Computed values

| crystal | system | theory | remark | result |
|---|---|---|---|---|
| asymmetric 48.9° grain boundary (1 -4 0)/(-10 -2 7) (Σ51) in fluorite PtAl2 | - | r2SCAN + Landauer transport | this method missed its lab check on pure metals' clean boundaries | specific resistance (resistance × area) 1.01 fΩ m²; ⟨R⟩ for electrons impinging from the (1 -4 0) grain 48.6 %; ⟨R⟩ for electrons impinging from the (-10 -2 7) grain 47.5 %; Landauer conductance per unit area 0.4769 ×10¹⁵ S/m² |
| Σ13 (31-40)[0001] symmetric tilt grain boundary in AlB2-type TiB2 | - | r2SCAN + Landauer transport | this method missed its lab check on pure metals' clean boundaries | specific resistance (resistance × area) 2.71 fΩ m²; average probability of electron reflection 48.6 %; Landauer conductance per unit area 0.1794 ×10¹⁵ S/m² |
| TaN(111)/Ir(111) contact (N-terminated rock-salt TaN, fcc Ir) | bottom-up sequence, lattice matching 3:4 (surface cells), largest strain 0.5%, in-plane rotation of close-packed rows 30° per successive crystal | PBEsol + Landauer transport | the same calculation in r2SCAN missed its lab check on sharp joins of pure metals; an idealized interface; a layer is distorted or partly rebuilt | specific resistance (resistance × area) 6.90 fΩ m²; mean probability of reflection for electrons arriving from the underlying TaN 92.0 %; mean probability of electron backscattering into the upper Ir for incidence from that side 93.0 %; Landauer conductance per unit area 0.1341 ×10¹⁵ S/m² |
| asymmetric 37° grain boundary (-3 1 5)/(7 -3 -8) in L10 TiAl | - | LAK + Landauer transport | the same calculation in r2SCAN missed its lab check on pure metals' clean boundaries; without spin, though a magnetic state lies lower | specific resistance (resistance × area) 1.74 fΩ m²; ⟨R⟩ for electrons impinging from the (-3 1 5) grain 58.1 %; ⟨R⟩ for electrons impinging from the (7 -3 -8) grain 59.5 %; Landauer conductance per unit area 0.3387 ×10¹⁵ S/m² |